Computed values

We ran LDA on Mo1 Se1 Te3 V1 [P3m1, trigonal] (on the lattice of WMoSeTe3) (remark: doubtful) and found that its DOS near EF (about ±0.2 eV) is 0.444 states/eV per atom and its spin polarisation of the electronic states near the Fermi level is -4.55 %.

When C4 Ge3 Si1 [P-43m, cubic] (+1% uniaxial strain along [001]) is calculated with GGA-PBEsol, the mass density is 5.293 g/cm^3, the ⟨dNN⟩ is 1.930 angstrom, the shortest C–neighbor distance in the first coordination shell is 1.903 angstrom, the d_max from C to its first coordination shell is 1.975 angstrom and the ⟨ε⊥⟩ is -0.255 %.